{"formula": "LaAg3P2S8", "sg": "C2/c", "case": "neodymium replacing lanthanum, under the most favorable growth conditions for the defect", "xc": "r²SCAN with HSE06 band edges", "defect formation energy E^f for a mid-gap Fermi level [eV]": -0.06}
{"formula": "epsilon-dititanium nitride", "sg": "P42/mnm", "case": "dilute niobium replacing titanium", "xc": "r²SCAN", "remark": "with a chemical potential of -0.37 eV for the replaced atom", "solution energy E_sol (elemental solute reference) [eV]": 0.32}
{"formula": "CaAgSbTe3", "sg": "P21/m", "case": "interstitial hydrogen, under the most favorable growth conditions for the defect", "xc": "r²SCAN+rVV10 with HSE06 band edges", "defect formation energy E^f for a mid-gap Fermi level [eV]": 1.62}
{"formula": "rhombohedral bismuth(III) telluride", "case": "thulium replacing bismuth, under the most favorable growth conditions for the defect", "xc": "r²SCAN+rVV10 with HSE06 band edges", "formation energy at the VBM for charge state +2 [eV]": 0.99, "formation energy at the VBM for charge state 0 [eV]": 0.06}
{"formula": "Cu2CoSnSe4 (copper cobalt tin selenide)", "sg": "I-42m", "case": "(1 1 2) slab, 2.5 Se (out of 3 Se) termination above Se, from the bulk band edges", "xc": "r²SCAN", "E_vac − E_CBM [eV]": 5.47}
{"formula": "YAlO3", "sg": "Pnma", "case": "Al vacancy", "xc": "r²SCAN with HSE06 band edges", "number of unpaired electrons (q = -2)": 1, "number of unpaired electrons (q = -3)": 0.00}
{"formula": "2H-molybdenum(IV) sulfide", "sg": "P63/mmc", "case": "sulfur vacancy neighboring chlorine replacing sulfur", "xc": "r²SCAN", "pair binding energy ((Cl_S–V_S)⁰ from Cl_S⁺ + V_S⁻, positive means attraction) [eV]": 0.53, "pair binding energy ((Cl_S–V_S)⁻ from Cl_S⁰ + V_S⁻, positive means attraction) [eV]": 0.49}
{"formula": "Ga4As3P", "sg": "P-43m", "case": "oxygen replacing phosphorus", "xc": "HSE", "trap level Et − Ev (+/-) [eV]": 1.15, "trap depth Ec − Et (+/-) [eV]": 0.52}
{"formula": "RhIrCl6", "sg": "C2", "xc": "r²SCAN+rVV10", "E_exfol [meV Å⁻²]": 14.6, "exfoliation energy per atom [meV/atom]": 57, "ionisation energy I of the free-standing layer [eV]": 6.67}
{"formula": "CdGa4As4Se", "sg": "R3m", "case": "selenium on the arsenic site, Wyck. 3a, frac. coords. 0 0 0.05", "xc": "HSE", "trap level Et − Ev (+/0) [eV]": 1.11, "trap depth Ec − Et (+/0) [eV]": 0.00}
{"formula": "2H-tungsten disulphide", "case": "interstitial nickel", "xc": "r²SCAN+rVV10 with HSE06 band edges", "remark": "further charges may be stable", "trap level Et − Ev (+/0) [eV]": 0.10, "trap depth Ec − Et (+/0) [eV]": 1.47}
{"formula": "Ga1.792Al0.208O3", "sg": "C2/m", "case": "random alloy", "xc": "r²SCAN", "cell volume per atom [Å^3/atom]": 10.4}
{"formula": "DySBr", "sg": "Pmmn", "case": "(001) surface, ending in Br over Dy, from the bulk band edges", "xc": "r²SCAN+rVV10", "remark": "4f levels left out", "E_vac − E_CBM [eV]": 4.00}
{"formula": "antiperovskite Ca3BiN", "sg": "Pm-3m", "case": "N vacancy", "xc": "r²SCAN with HSE06 band edges", "remark": "further charges may be stable", "trap level Et − Ev (2+/+) [eV]": 0.52, "trap depth Ec − Et (2+/+) [eV]": 0.53, "trap level Et − Ev (+/0) [eV]": 1.04, "trap depth Ec − Et (+/0) [eV]": 0.01}
{"formula": "Ba3(PO4)2", "sg": "R-3m", "case": "(0001) surface, ending in Ba over 3 O, from the bulk band edges", "xc": "r²SCAN", "E_vac − E_CBM [eV]": -1.46}
{"formula": "rutile MgF2", "sg": "P42/mnm", "case": "Zn on Mg's site", "xc": "r²SCAN with HSE06 band edges", "remark": "further charges may be stable", "spectral width of the emission at room temperature (e⁻ capture, initial q = +1) [eV]": 0.87}